Calculated properties

Task: estimate the DFT (PBEsol) result for GaCsS2-mC16(001) surface (slab thickness = 5.5 Å) (remark: doubtful: it includes the strain energy of another functional's geometry).
Answer: surface formation energy 0.4 J/m2

Q: What does PET-MAD-S 1.6 (machine-learned potential) give for PdBi(11-20) surface (space group P63/mmc) (slab thickness = 6.4 Å)?
A: The surface formation energy is 0.8 J/m2.